Compound  Symmetry  Case  experiment  Theory  Result
V3PN  Cmcm  -  -  r²SCAN  D_calc 5.99 g/cc; energy above the convex hull of competing phases 17 meV per atom; cohesive energy 5.49 eV/atom; Fermi-level density of states 0.63 per eV per atom
hexagonal CdCuBa₂  P6₃/mmc, no. 194  -  -  vdW-DF-cx  D_calc 4.91 g/cc; Fermi-level density of states 0.94 per eV per atom
tetragonal Be₇Cd₃₂AgTe₄₀  I4̄, no. 82  -  -  r²SCAN+rVV10  D_calc 5.77 g/cc; energy above the convex hull of competing phases 20 meV per atom; cohesive energy 2.64 eV/atom; Fermi-level density of states 0.18 per eV per atom
Cu8Ga7SbO16  C2/m  -  -  r²SCANh  D_calc 6.27 g/cc; energy above the convex hull of competing phases 90 meV per atom
monoclinic Ge₅Se₇  C2/m, no. 12  -  -  r²SCAN+rVV10  D_calc 5.47 g/cc; energy above the convex hull of competing phases 100 meV per atom; cohesive energy 3.44 eV/atom; Fermi-level density of states 0.26 per eV per atom
hexagonal Ni₅Yb  P6/mmm, no. 191  -  density = 9.65 g/cm³ (CaCu5 type, X-ray density from lattice constants)  r²SCAN  D_calc 9.83 g/cc; energy above the convex hull of competing phases -10 meV per atom; cohesive energy 4.42 eV/atom; Fermi-level density of states 1.52 per eV per atom
mullite-type Fe₄Bi₂O₉  -  -  density = 6530 kg/m³, or 6.53 g/cm³  r²SCAN+rVV10  D_calc 6.52 g/cc; energy above the convex hull of competing phases 16 meV per atom; cohesive energy 4.95 eV/atom
triclinic MoZrO₄  P1̄, no. 2  -  -  r²SCAN+rVV10  D_calc 6.12 g/cc; cohesive energy 6.74 eV/atom
monoclinic V₁₂O₂₉  C2/m, no. 12  -  -  r²SCAN+U  D_calc 3.58 g/cc; energy above the convex hull of competing phases 31 meV per atom; Fermi-level density of states 0.08 per eV per atom
orthorhombic Cd₂RhY  Cmcm, no. 63  -  -  r²SCAN  D_calc 8.19 g/cc; energy above the convex hull of competing phases 8 meV per atom; cohesive energy 3.43 eV/atom; Fermi-level density of states 0.54 per eV per atom
cubic SnZrNi₂  Fm3̄m, no. 225  -  density = 8.82 g/cm³ (MnCu2Al type (Heusler), X-ray density, X-ray powder diffraction)  r²SCAN  D_calc 8.84 g/cc; energy above the convex hull of competing phases 79 meV per atom; cohesive energy 5.03 eV/atom; Fermi-level density of states 0.51 per eV per atom
rhombohedral As₂Te₂S  R3̄m, no. 166  -  -  LDA  D_calc 6.04 g/cc; energy above the convex hull of competing phases -22 meV per atom
Th5PSe4  I4/mmm  -  -  r²SCAN  D_calc 9.61 g/cc; energy above the convex hull of competing phases 19 meV per atom; cohesive energy 6.06 eV/atom; Fermi-level density of states 0.65 per eV per atom
CaPd4Au3  Pmma  -  -  r²SCAN  D_calc 12.87 g/cc; energy above the convex hull of competing phases 29 meV per atom; cohesive energy 3.95 eV/atom; Fermi-level density of states 0.25 per eV per atom
monoclinic sulfur trioxide  P2₁/c, no. 14  -  density = 2.42 g/cm³ (asbestos-like form); SO3 (phase not stated): cohesive energy = 1480.8 kJ/mol (enthalpy of atomisation at 298 K)  r²SCAN+rVV10  D_calc 2.62 g/cc; energy above the convex hull of competing phases -205 meV per atom; cohesive energy 4.07 eV/atom
monoclinic ZrLi₂S₃  C2/m, no. 12  -  -  r²SCAN+rVV10  D_calc 3.13 g/cc; energy above the convex hull of competing phases -49 meV per atom; cohesive energy 4.81 eV/atom
cubic MoGe  P2₁3, no. 198  -  -  r²SCAN  D_calc 9.12 g/cc; energy above the convex hull of competing phases 73 meV per atom; cohesive energy 4.83 eV/atom; Fermi-level density of states 0.67 per eV per atom
trigonal zirconium molybdate  P3̄m1, no. 164  -  ZrMo2O8 (monoclinic, C2/c): density = 4.771 g/cm³ (powder, X-ray density, X-ray diffraction)  rev-vdW-DF2  D_calc 3.77 g/cc; energy above the convex hull of competing phases 14 meV per atom
orthorhombic Bi₂LiKS₄  Cmcm, no. 63  -  -  r²SCAN+rVV10  D_calc 5.03 g/cc; energy above the convex hull of competing phases 12 meV per atom; cohesive energy 3.39 eV/atom
tetragonal MoTa₃N₂  P4mm, no. 99  -  -  r²SCAN  D_calc 14.52 g/cc; energy above the convex hull of competing phases 93 meV per atom; cohesive energy 7.40 eV/atom; Fermi-level density of states 0.34 per eV per atom
KNa2CuO2  I4mm  -  -  r²SCAN+rVV10  D_calc 3.03 g/cc; energy above the convex hull of competing phases 6 meV per atom; cohesive energy 3.42 eV/atom
tetragonal rutile tin dioxide  -  no spin  SnO2 (rutile, P42/mnm): density = 6.994 g/cm³  r²SCAN+U  D_calc 6.90 g/cc
rhombohedral KPO₂NH  R3̄, no. 148  -  -  r²SCAN  D_calc 2.49 g/cc; energy above the convex hull of competing phases -31 meV per atom; cohesive energy 4.53 eV/atom
cation-ordered rock-salt lithium orthoniobate  -  -  -  r²SCAN  D_calc 3.99 g/cc; energy above the convex hull of competing phases -35 meV per atom; cohesive energy 5.44 eV/atom